[MACE-MPA-0 (machine-learned potential)] Sr2LuBiO6 (space group C2/m) (remark: without LO-TO splitting): top zone-centre optical mode = 665 cm-1
[SevenNet-l3i5 (machine-learned potential)] BaCeFe2O6 (space group P4/mmm) (remark: without LO-TO splitting): top zone-centre optical mode = 587 cm-1
[PBEsol] Y6FeAs2 (space group P-62m) (remark: without LO-TO splitting): top zone-centre optical mode = 192 cm-1
[HSE06] HfTaZr2Ge2 (space group P4mm) (remark: without LO-TO splitting): top zone-centre optical mode = 293 cm-1
[PET-OMat-S (machine-learned potential)] Fe2Co5Ni2Si (space group P4/mmm) (remark: without LO-TO splitting): top zone-centre optical mode = 396 cm-1
[PBEsol] Hf5ZrSe3 (space group R3) (remark: without LO-TO splitting): top zone-centre optical mode = 236 cm-1
[PET-OMAD-S+D3(BJ) (machine-learned potential)] Hg2SnSiP4 (space group I-4) (remark: without LO-TO splitting): top zone-centre optical mode = 460 cm-1
[PET-OMAD-S (machine-learned potential)] InGaBi2 (space group I-42d) (remark: without LO-TO splitting): top zone-centre optical mode = 170 cm-1
[PBEsol] Ca2NCl (space group R-3m), +3% shear strain between [1-100] and [11-20] (remark: without LO-TO splitting): top zone-centre optical mode = 434 cm-1
[MACE-MPA-0 (machine-learned potential)] Ta2Co3NiSi6 (space group R3m) (remark: without LO-TO splitting): top zone-centre optical mode = 362 cm-1
[PBEsol] ScZn2SbO6 (space group R3) (remark: without LO-TO splitting): top zone-centre optical mode = 703 cm-1
[MACE-MPA-0 (machine-learned potential)] Y6CAs2S3 (space group C2/m) (remark: without LO-TO splitting): top zone-centre optical mode = 395 cm-1
[rev-vdW-DF2] copper(II) hexafluorozirconate (space group I4/m) (remark: without LO-TO splitting): top zone-centre optical mode = 633 cm-1
[MACE-MPA-0+D3(BJ) (machine-learned potential)] CS14 (space group R-3m) (remark: without LO-TO splitting): top zone-centre optical mode = 1511 cm-1
[PET-OMat-S (machine-learned potential)] Sc4Rh8Zn2InGa (space group I4/mmm) (remark: without LO-TO splitting): top zone-centre optical mode = 273 cm-1
[PET-OMat-S (machine-learned potential)] ZrVCu2Ga4 (space group P4mm) (remark: without LO-TO splitting): top zone-centre optical mode = 248 cm-1
[PET-OMat-S (machine-learned potential)] BaAuP (space group I-4m2) (remark: without LO-TO splitting): top zone-centre optical mode = 305 cm-1
[SevenNet-0 (machine-learned potential)] CoPtRu2Al4 (space group P4mm) (remark: without LO-TO splitting): top zone-centre optical mode = 375 cm-1
[HSE06] La2Ag2AlInGa4 (space group Pmm2) (remark: without LO-TO splitting): top zone-centre optical mode = 262 cm-1
[r²SCAN] Cu3PSSe3 (space group Cm) (remark: without LO-TO splitting): top zone-centre optical mode = 408 cm-1
[SevenNet-0 (machine-learned potential)] PdNi2AuIn6 (space group Pm) (remark: without LO-TO splitting): top zone-centre optical mode = 171 cm-1
[EAM (force field)] PdAu2Fe4 (space group Cmmm) (remark: without LO-TO splitting): top zone-centre optical mode = 265 cm-1
[r²SCAN] Ga3Al2As2Sb3 (space group I-4m2) (remark: without LO-TO splitting): top zone-centre optical mode = 356 cm-1
[EAM (force field)] Co5Pd4Ni (space group P3m1) (remark: without LO-TO splitting): top zone-centre optical mode = 291 cm-1
[PBEsol] TaRh (space group P4/nmm) (remark: without LO-TO splitting): top zone-centre optical mode = 200 cm-1
[r²SCAN] BaWSe3 (space group Pm-3m) (remark: without LO-TO splitting): top zone-centre optical mode = 213 cm-1
[MACE-MPA-0+D3(BJ) (machine-learned potential)] Ca3Mg2Cu2P4 (space group P-3m1) (remark: without LO-TO splitting): top zone-centre optical mode = 370 cm-1
[HSE06] Nb3W (space group Immm) (remark: without LO-TO splitting): top zone-centre optical mode = 228 cm-1
[rVV10] Mo3VS8 (space group Pmm2) (remark: without LO-TO splitting): top zone-centre optical mode = 436 cm-1
[SevenNet-l3i5+D3(BJ) (machine-learned potential)] UO2H2 (space group R-3m) (remark: without LO-TO splitting): top zone-centre optical mode = 897 cm-1
[PBEsol] MgZnSSe (space group R3m), +2% isotropic strain within the (10-10) plane (remark: without LO-TO splitting): top zone-centre optical mode = 337 cm-1
[PBEsol] beta′-AgCd, +2.25% isotropic strain within the (001) plane (remark: without LO-TO splitting): top zone-centre optical mode = 142 cm-1